At the harmonic transition-state theory on optB88-vdW//rev-vdW-DF2 level, the reaction MoH2* + H* → MoH* + H2* on Mo(321) (remark: the same calculation in rev-vdW-DF2 missed its lab check on barriers; only an estimate, as no saddle converged) shows a log10 of the forward rate constant in s⁻¹ at 200 °C, per site at unit coverages of 1.9, a log10 of the forward rate constant in s⁻¹ at 300 °C, per site at unit coverages of 4.1, a log10 of the forward rate constant in s⁻¹ at 400 °C, per site at unit coverages of 5.6 and a log10 of the reverse rate constant in s⁻¹ at 300 °C, per site at unit coverages of 12.1. According to HSE06 on r²SCAN geometries, a Zn atom (bonded to 4 O; 2.18 Å from the defect) at an O vacancy (charge +2; the missing O was bonded to 3 In and 2 Zn; nearest metals Zn at 2.2 Å, In at 2.4 Å, In at 2.4 Å, Zn at 2.4 Å and In at 2.6 Å) in amorphous In-Zn-O with In:Zn = 1:2 (remark: such values missed their lab check; a learned potential made the glass) has a ⁶⁷Zn quadrupole coupling C_Q (eQV_zz/h) of -12.8 MHz. According to r²SCAN+rVV10, InCl₃ adsorbed on H-terminated Si(100)-(2×1) with one H per dimer atom (molecular adsorption, coverage 0.85 nm⁻²) (remark: at best metastable, as a reacted form is lower in r2SCAN+rVV10) has a total Bader charge summed over the adsorbate atoms, net of nuclear charge of -0.13 e and a ΔE_vac on adsorption of 0.65 eV. At the HSE06 on r²SCAN geometries level, an O atom (bonded to 1 In, 1 Ga and 1 Zn at 1.81 to 2.16 Å) in amorphous InGaZnO4 of low density (4.75 g/cm³) (defect-free, quenched sample 5) (remark: such values missed their lab check; a learned potential made the glass; the sign means little, as η is near 1) shows a C_Q(¹⁷O) of -3.73 MHz. At the r²SCAN+rVV10 level, the etch step *InCl2 + Cl2(g) → *InCl2-Cl + Cl (on 1 As and 1 In) (Cl2 splitting its Cl-Cl bond; once the site has reacted with 2 Cl2) on adsorbate-free In₀.₅Ga₀.₅As(110) (1.46 nm² supercell) (remark: a surface atom is also pulled from its site; the alloy is an ordered stand-in; the reacting atom has left the lattice) shows a new indium–chlorine bond length in the product of 2.41 Å. At the r²SCAN+rVV10 level, free-standing h-BN monolayer with one B vacancy and one Na adatom, at 4% biaxial tensile strain (where the atom settles on the sheet) (remark: this method missed its lab check) shows a vertical distance from the sheet midplane of 1.66 Å. According to PBE0-D3(BJ)//ωB97X-D3(BJ), the gas-phase electron–SnH₂Br₂ collision process yielding the SnHBr₂⁺ fragment ion, a neutral H atom and 2 free electrons (remark: not checked against measurements) has an Eth (thermochemical, 0 K) of 10.81 eV. At the DFT-r2SCAN level, S substituting for W at the coincidence interface of tetragonal WSi2(110) with Si-terminated 3C-SiC(111) (area per solute 0.71 nm², supercell with 4:9 surface cells, rotation angle 0.2°, in-plane strains in SiC of -1.7% and -2.5%) (remark: not checked against measurements; an idealized interface, with no sites tried inside the SiC) shows a ΔEFS of a substitutional solute, bulk WSi₂ site to WSi₂ fracture surface (negative if bound) of -5.74 eV. At the B2GP-PLYP-D3(BJ)//ωB97X-D3(BJ) level, the gas-phase ion-pair formation e⁻ + SiF3Br → SiF3⁺ + Br⁻ + e⁻ (remark: not checked against measurements) shows an Eth (thermochemical, 0 K) of 10.05 eV. According to DD-RSH-CAM, a substitutional Hf impurity in cubic C (space group Fd-3m, No. 227) has a spectral width of the emission at room temperature (e⁻ capture, initial q = +1) of 0.46 eV. At the DFT-PBEsol level, the band of the symmetric N-C stretch of CH3 bonded to N (mixed with the rock of CH3 bonded to N; one mode per cell) at the reacting site after the step O-H* + SiMe3(NMe2) → O-SiMe2(NMe2)* + CH4 on amorphous SiO₂ surface model (OH coverage = 4.1 nm⁻²) (1.5 nm² surface cell) (remark: one small patch, and a learned potential made the glass; the product may have lower forms) shows a mean internuclear distance r of the bonds taking part in the stretch of 1.473 Å. According to r²SCAN on r²SCAN+rVV10 geometries, an unsupported w-GaN(0001) film (P6_3mc, 2 cation layers) (2×2 supercell, 3 F⁻ adsorbed on the positive surface and as many H⁺ on the negative surface per 35 Å² cell) (remark: not checked against measurements) has a surface formation energy (mean of both faces, relative to the crystal and free HF at 0 K) of 0.08 J m⁻² and a relative energy (bulk P63mc wurtzite plus free HF at 0 K set to zero) of 41.7 meV per cation.